crystal, system, method, remark, reaction energy (from the separated reactants to the separated products) [eV]
amorphous HfO2 with 6.7 OH/nm², "reaction [C4H9S]* + ZrCl4 → Cl* + [C4H9S]ZrCl3 at a full inhibitor layer of butanethiol (bound by BuSH + OH* → C4H9S* + H2O; 3.3 per nm²), slab cell with a surface area of 1.19 nm²", ωB97M-V//r2SCAN+rVV10, not checked against measurements; one patch of a glass that a learned potential made, 0.39